Calculated properties

| Crystal | Symmetry | Case | Theory | Remark | Substitution energy [eV] |
|---|---|---|---|---|---|
| MoWTi2Te8 | Pmm2, orthorhombic | niobium substituting for molybdenum, 1 in 4 | DFT-HSE06 | doubtful: it includes the strain energy of another functional's geometry | -0.96 |
| scheelite-type MoBaO4 | I41/a, tetragonal | antimony substituting for molybdenum, 1 in 8 | DFT-HSE06 | doubtful: it includes the strain energy of another functional's geometry | 6.63 |
| Al5Ru6Ta | C2/m, monoclinic | gold substituting for ruthenium (next to 7 Al, 6 Ru and 1 Ta), 1 in 18 | BEEF-vdW | doubtful: it includes the strain energy of another functional's geometry | 0.26 |
| Ca2MgPt4Ge3 | C222 | Cu substituting for Pt (site 2 of 3), 1 in 12 | DFT-PBEsol | - | 0.86 |
| SnZn2Se4 | I-42m, tetragonal | titanium substituting for tin, 1 in 5 | vdW-DF2 | doubtful: it includes the strain energy of another functional's geometry | -2.02 |
| NbTe5 | Cmcm | Hf substituting for Nb, 1 in 6 | rVV10 | - | -1.22 |
| TiTaSi | P31m | Ge substituting for Si (6-fold site), 1 in 9 | optB86b-vdW | doubtful: it includes the strain energy of another functional's geometry | 0.36 |
| Ga4In3ScN8 | Pm, monoclinic | oxygen substituting for nitrogen (site 8 of 8), 1 in 16 | SevenNet-l3i5 (machine-learned potential) | - | -1.96 |
| C54 Al2Ru | - | zinc substituting for ruthenium, 1 in 8 | DFT-PBEsol | - | 3.46 |
| ZnSc4S2 | P21/m, monoclinic | nitrogen substituting for sulfur, 1 in 8 | DFT-PBEsol | - | 0.23 |
| GaFe6Mn | P-6m2, hexagonal | gold substituting for iron (site 2 of 2), 1 in 18 | DFT-PBEsol | doubtful | 1.07 |
| GaIn6P3As4 | R3m, rhombohedral | tellurium substituting for arsenic (site 4 of 4), 1 in 16 | MACE-MPA-0 (machine-learned potential) | - | 0.11 |
| InAg2Sc | Fm-3m, cubic | zinc substituting for silver, 1 in 16 | DFT-PBEsol | - | 0.04 |
| AlCuMg2Se4 | I-42m, tetragonal | zinc substituting for magnesium, 1 in 8 | DFT-r2SCAN | - | 1.22 |
| Ru2CaBaO8 | P-1, triclinic | chlorine substituting for oxygen (4-fold site), 1 in 24 | DFT-HSE06 | - | 0.40 |
| La2TiRh4Si3 | C222 | As substituting for Si (4-fold site), 1 in 9 | DFT-PBEsol | - | -0.05 |
| Au2Pt3 | P-3m1, trigonal | copper substituting for gold, 1 in 14 | MACE-MPA-0 (machine-learned potential) | - | -0.47 |
| OsSi2 | Cmce | Ru substituting for Os (site 2 of 2), 1 in 8 | DFT-HSE06 | doubtful: it includes the strain energy of another functional's geometry | -0.34 |
| SbTeI | C2/m, monoclinic | bromine substituting for tellurium, 1 in 12 | SevenNet-0+D3(BJ) (machine-learned potential) | - | -0.84 |
| CoIrW2 | P4/mmm, tetragonal | copper substituting for cobalt, 1 in 8 | r2SCAN+rVV10 | - | 0.54 |
| ZrTi2C3 | I4/mmm | N substituting for C (next to 2 Ti and 4 Zr), 1 in 15 | PET-OMat-S (machine-learned potential) | - | -2.48 |
| Sb2AsS2 | C2/m, monoclinic | platinum substituting for antimony (3-fold site), 1 in 12 | PET-MAD-S 1.6+D3(BJ) (machine-learned potential) | - | 0.83 |
| Al3Pt2 | P-3m1, trigonal | titanium substituting for platinum, 1 in 18 | PET-OMAD-S (machine-learned potential) | - | 3.65 |
| TiS | P-6m2, hexagonal | rhenium substituting for titanium, 1 in 18 | PET-OMat-S (machine-learned potential) | - | 3.94 |
| hexagonal perovskite NiBaO3 | - | zinc substituting for nickel, 1 in 6 | DFT-r2SCAN | - | 1.99 |
| AlNb2C MAX phase | P63/mmc, hexagonal | arsenic substituting for niobium, 1 in 16 | DFT-HSE06 | - | 4.72 |
| cubic SnBaO3 | Pm-3m, cubic | cobalt substituting for tin, 1 in 8 | WC | doubtful: it includes the strain energy of another functional's geometry | 3.30 |
| stannite-type SnCdCu2Se4 | - | sodium substituting for tin, 1 in 4 | DFT-PBEsol | - | 0.83 |
| Mo2CaGe2C | P4/mmm, tetragonal | sulfur substituting for carbon, 1 in 4 | BEEF-vdW | doubtful: it includes the strain energy of another functional's geometry | -0.87 |
| Zr4CN3 | P4/mmm | S substituting for C, 1 in 4 | DFT-PBEsol | - | 0.19 |
| FeGa | R-3m | Cd substituting for Ga (site 1 of 3), 1 in 13 | DFT-r2SCAN | - | 2.16 |
| Y3RhSi3 | P-1 | Ag substituting for Rh, 1 in 4 | MACE-MPA-0 (machine-learned potential) | - | 1.74 |